Computed values

## BaNb₂Si₃O₁₂ (P2₁3)
DFT (r2SCAN) results
formation energy: -3.04 eV per atom

## lead bismuth telluride (PbBiTe₄) (P2/m)
r2SCAN+rVV10 results
net magnetic moment: 0.00 μB per atom

## NbMoO₅(OH) (P2₁)
DFT (r2SCAN) results
volume: 11.2 Å³ per atom

## GaGe₂Te (R3m), temperature: 300, doping: 20
scattering in proportion to the density of states in r2SCAN results
Seebeck coefficient with 10²⁰ electrons per cm³ at 300 K, with scattering in proportion to the density of states: 21 μV/K
Seebeck coefficient with 10²⁰ holes per cm³ at 300 K, with scattering in proportion to the density of states: 26 μV/K

## Li₃NiNCl (Imm2)
DFT (PBEsol) results
resistivity at 300 K: 4.3 μΩ cm

## Tl₂Au₂SiS₄ (Ibam)
DFT (r2SCAN) results
formation energy: -0.47 eV per atom

## calcium platinum titanium oxide (Ca₂PtTiO₆) (P2₁/c)
DFT (r2SCAN) results
net magnetic moment: 0.00 μB per atom

## CsCuCdS2 (I-4m2)
r2SCAN+rVV10 results
density: 5.14 g/cm³
energy above competing phases: 47 meV/atom
cohesive energy: 3.32 eV/atom

## alpha-zirconium nitride iodide (Pmmn)
DFT (r2SCAN) results
electronic permittivity: 5.96

## zirconium titanium nitride (ZrTiN) (Cmmm), compare: mixture
BEEF-vdW results
formation energy in BEEF-vdW: -1.190 eV per atom
spread of the formation energy over BEEF-vdW's ensemble: 0.148 eV per atom
spread of the energy above the mixture of its competing phases: 4 meV per atom
share of the ensemble in which it lies below the mixture of its competing phases: 0.0 %

## FeAuSe2 (I-42d)
DFT (r2SCAN) results
density: 7.25 g/cm³
cohesive energy: 3.47 eV/atom

## Nd₂Ge₂O₇ (neodymium pyrogermanate) (P2₁/c)
DFT (r2SCAN) results
remark: 4f moments left out
net magnetic moment: 0.00 μB per atom